First-principles data

Pt6Sb (P4/mmm) by r²SCAN → shear modulus 62.3 GPa, Young's modulus 171 GPa